compound & symmetry & case & method & remark & result \\
\hline
reaction Si(OH)2(NH2)(NHSiH3) + H3PO4 → SiH3(NH2) + Si(OH)2(NH2)(OP(O)(OH)2) in water & - & un-ionized molecules at 1 M in pure water, without explicit solvation & r²SCAN-D4/SMD//B3LYP-D4 & checked against only a few measurements & Gibbs free energy change for the reaction at 25 °C -50.0 kJ/mol \\
(0001) slab in vacuum with 6 cation layers cleaved from bulk wurtzite GaN (space group P6_3mc) & - & (2×2) cell, Cl⁻(ads) on the + face, H⁺(ads) on the − face, 3 of each per 35 Å² & r²SCAN+rVV10 & not checked against measurements & γ_surf (mean of both faces, relative to the crystal and free HCl at 0 K) 0.0 J m-2; ΔE vs. bulk WZ (P63mc) + free HCl at 0 K 2.1 meV per cation; reaction energy relative to the bare film per pair of charges added to the surfaces, with uptake of HCl (negative if favorable) -5.109 eV \\
NH3 adsorbed on hydroxylated m-HfO2(001), 7.6 bridging OH nm⁻² & - & adsorbed without dissociation, 0.95/nm² & RPBE-D3//r²SCAN+rVV10 & not checked against measurements & adsorption energy (negative if bound) -0.98 eV \\
IGZO & P2/m & F_i, ordered-cation model, N↑ − N↓ equivalent to 1 μB at q = 0 and 0 μB at q = -1 & HSE06 + one-dimensional multiphonon theory & the carrier changes its orbital on the way; one vibration describes it poorly; other routes probably dominate; such values missed their lab check badly, and real capture can be far faster & direct multiphonon electron capture cross-section at room temperature, charge state 0 5.7e-17 cm²; direct multiphonon electron capture cross-section at 150 K, charge state 0 8.8e-17 cm²; direct multiphonon electron capture cross-section at 450 K, charge state 0 4.2e-17 cm²; electron capture coefficient C_n at room temperature by direct multiphonon capture, initial charge state 0 1.3e-09 cm³/s; thermal activation energy of σ_n near 300 K, electron capture at q = 0 -0.02 eV \\
dimolybdenum nitride & I41/amd & randomly distributed Al_Mo substitutional defects, 6.2 defects per 100 lattice sites, i.e. 9% of the Mo sublattice & DFT-PBEsol & the perfect host distorts too; even the perfect host changes shape in PBEsol, so it may not keep this structure & typical Al–Al nearest-neighbor distance 3.18 Å; typical nearest-neighbor distance from Al to N 1.98 Å; typical nearest-neighbor distance from Al to Mo 2.71 Å; typical N–N nearest-neighbor distance 2.78 Å; typical nearest-neighbor distance from N to Mo 2.08 Å; typical Mo–Mo nearest-neighbor distance 2.73 Å \\
amorphous In-Ga-Zn oxide (In:Ga:Zn = 2:2:1) & - & In atom (neighbours O at 2.13, 2.16, 2.26, 2.41 and 2.44 Å; H at 1.89 Å; nearest metal In at 3.25 Å; 1.89 Å from the defect) at interstitial H (charge -1; as H on metal; nearest metals In at 1.9 Å, In at 2.0 Å, Zn at 2.5 Å, Ga at 2.7 Å and Zn at 3.1 Å) & LAK on r²SCAN geometries & such values missed their lab check, which had only other elements; a learned potential made the glass; usually not the lowest form at this charge; includes a lasting rearrangement of the glass; the sign means little, as η is near 1 & nuclear quadrupole interaction constant C_Q(¹¹⁵In) 134 MHz; quadrupolar asymmetry parameter η_Q 0.95 \\
one CO molecule on free-standing monolayer h-BN with a triangular nine-atom hole (six B and three N) whose 9 rim atoms each carry one H & - & - & r²SCAN+rVV10 & - & ZPE correction (permeation TS minus free-gas reference) 0.023 eV \\
4H-SiC & P63mc & Zr on Si's site, 4H polytype, quasi-cubic (k) Si site, neutral, 1e20 defects/cm³ & r²SCAN + T-matrix and Boltzmann transport & this method missed its lab check & average inverse relaxation time for phonon-defect scattering at 2 THz (force-constant change ΔK only) 0.33 ns⁻¹; average inverse relaxation time for phonon-defect scattering at 3 THz (force-constant change ΔK only) 1.9 ns⁻¹; average inverse relaxation time for phonon-defect scattering at 4 THz (force-constant change ΔK only) 7.7 ns⁻¹; average inverse relaxation time for phonon-defect scattering at 6 THz (force-constant change ΔK only) 120 ns⁻¹; average inverse relaxation time for phonon-defect scattering at 8 THz (force-constant change ΔK only) 140 ns⁻¹; average inverse relaxation time for phonon-defect scattering at 12 THz (force-constant change ΔK only) 39 ns⁻¹ \\